DFT results

K2TeBrCl5 (space group I4mm, No. 107), -1.2% uniaxial strain along [100] | GW (G0W0@r2SCAN) | calculated band gap Eg 4.0 eV
AlAg3 (space group Pm-3m, No. 221) | HSE06 hybrid DFT | D(E) averaged from about 0.2 eV below to about 0.2 eV above EF 0.247 states/eV per atom | ⟨vF⟩ 13.97 10⁵ m/s
Ba2Cd4InSi3 (space group P-4m2, No. 115) | mBEEF | D(E) averaged from about 0.2 eV below to about 0.2 eV above EF 0.266 states/eV per atom
Nb5C4N (space group R-3m) | r2SCAN meta-GGA | bulk modulus 309 GPa
Sn6SSeTe4 (space group P-3m1) | vdW-DF2 | formation energy per atom -0.4 eV atom⁻¹
HfTiSe4 (space group C2) | HSE12s+SOC | calculated Eg^dir 0.468 eV
Mg3Pb3Cu4In4 (space group Cm), Cm order with 38% unlike pairs | r2SCAN meta-GGA | D(E) averaged from about 0.4 eV below to about 0.4 eV above EF 0.329 states/eV per atom
ZnAgSb (space group P63mc, No. 186) | SevenNet-0 (machine-learned potential) (remark: doubtful: it relaxed to a cell whose proportions differ from the given one's by over 8%) | formation energy per atom 0.0 eV atom⁻¹
Sb4O2S2TeSe (space group P-1, No. 2), P-1 order with 67% unlike pairs | r2SCAN+D3(BJ) | calculated band gap Eg 0.9 eV
BeZn2Se2Te (space group P3m1, No. 156), +0.75% biaxial strain in the (10-10) plane | r2SCAN meta-GGA | me* 0.15 m_e
UPd2Ge2 (space group I4/mmm) | HSE06 hybrid DFT | formation energy per atom -0.8 eV atom⁻¹
PdSn (space group Pnma), +1.6% uniaxial strain along [010], other dimensions held | r2SCAN meta-GGA | D(E) averaged from about 0.2 eV below to about 0.2 eV above EF 0.241 states/eV per atom | ΔE vs. the undeformed cell 2.070 meV per atom | σ (uniaxial, tension positive) 2.094 GPa